First-principles data

monoclinic Ba4InBi intermetallic (space group C2/c) by r2SCAN meta-GGA => first-neighbor distance r(Ba–In) 3.57 Å, first-neighbor distance r(Ba–Bi) 3.71 Å
tetragonal strontium platinum gallium germanide Sr2Pt4GaGe3 (space group P-4m2) by r2SCAN meta-GGA => first-neighbor distance r(Pt–Ge) 2.52 Å, first-neighbor distance r(Pt–Ga) 2.55 Å, first-neighbor distance r(Sr–Ga) 3.34 Å
tetragonal cesium thallium fluoride Cs2TlF4 (space group I4/mmm) by r2SCAN meta-GGA => first-neighbor distance r(Tl–F) 2.34 Å, first-neighbor distance r(Cs–F) 2.90 Å
triclinic lithium copper tungsten oxide Li3Cu2W4O16 (space group P1) by r2SCAN meta-GGA => first-neighbor distance r(W–O) 1.75 Å, first-neighbor distance r(Cu–O) 1.82 Å, first-neighbor distance r(Li–O) 1.95 Å